SrTa4W3As2 (space group P4/mmm) was studied in r2SCAN meta-GGA, where its mass per unit volume equals 13.88 g/cm3, its energy above the convex hull of competing phases equals 133 meV atom⁻¹, its atomisation energy per atom equals 6.67 eV atom⁻¹ and its Fermi-level density of states equals 0.62 per eV per atom.

Co3Pu (space group C2/m, No. 12) was studied in r2SCAN meta-GGA, where its mass per unit volume equals 12.19 g/cm3, its energy above the convex hull of competing phases equals -11 meV atom⁻¹, its atomisation energy per atom equals 4.41 eV atom⁻¹ and its Fermi-level density of states equals 1.18 per eV per atom.

double perovskite CaBa2TeO6 was studied in r2SCAN meta-GGA, where its mass per unit volume equals 6.01 g/cm3, its energy above the convex hull of competing phases equals -93 meV atom⁻¹ and its atomisation energy per atom equals 5.18 eV atom⁻¹. Measurements on it find a density of 6.04 g/cm³ (perovskite-type, X-ray density).

Within r²SCAN+rVV10, NaSi2H (space group P3m1) is found to have a mass per unit volume of 1.94 g/cm3, an energy above the convex hull of competing phases of 55 meV atom⁻¹ and an atomisation energy per atom of 3.37 eV atom⁻¹.

HfCdRbF7 (space group Cmcm, No. 63) was studied in r2SCAN meta-GGA, where its mass per unit volume equals 5.28 g/cm3, its energy above the convex hull of competing phases equals -4 meV atom⁻¹ and its atomisation energy per atom equals 4.89 eV atom⁻¹.

Within r²SCAN+rVV10, Lu2SiI2 (space group R-3m) is found to have a mass per unit volume of 6.83 g/cm3, an energy above the convex hull of competing phases of -29 meV atom⁻¹ and an atomisation energy per atom of 4.59 eV atom⁻¹.

Within r²SCAN+rVV10, PtPd2Ac2Ra (space group Cmcm, No. 63) is found to have a mass per unit volume of 10.37 g/cm3, an energy above the convex hull of competing phases of 10 meV atom⁻¹, an atomisation energy per atom of 4.89 eV atom⁻¹ and a Fermi-level density of states of 0.51 per eV per atom.

CdLuKTe3 (space group Cmcm, No. 63) was studied in r²SCAN+rVV10, where its mass per unit volume equals 5.95 g/cm3, its energy above the convex hull of competing phases equals 30 meV atom⁻¹ and its atomisation energy per atom equals 3.58 eV atom⁻¹.

GaRuLu (space group Pnma, No. 62) was studied in r2SCAN meta-GGA, where its mass per unit volume equals 10.66 g/cm3, its energy above the convex hull of competing phases equals 16 meV atom⁻¹, its atomisation energy per atom equals 5.07 eV atom⁻¹ and its Fermi-level density of states equals 0.60 per eV per atom.

Within r2SCAN meta-GGA, Lu2LiCCl2 (space group P-3m1, No. 164) is found to have a mass per unit volume of 7.03 g/cm3, an energy above the convex hull of competing phases of 28 meV atom⁻¹, an atomisation energy per atom of 4.96 eV atom⁻¹ and a Fermi-level density of states of 0.23 per eV per atom.

SiO2 in the Theta-1 (TON) structure with 9 CF2 groups at bridging sites was studied in r²SCAN-D4, where its volumetric mass density equals 2.35 g/cm3.

Zn2PdHf2 (space group I4/mmm, No. 139) was studied in DFT (PBEsol), where its mass per unit volume equals 11.89 g/cm3 and its Fermi-level density of states equals 0.80 per eV per atom.